Q: What does r2SCANh give for CaY2H4O2 [Imm2]?
A: The ΔE_f is -1.88 eV/atom.